{"formula": "CrO5Th", "sg": "Pbcn, no. 60", "case": "without spin polarization", "xc": "r2SCAN+rVV10", "cell volume per atom [A^3/atom]": 16.4}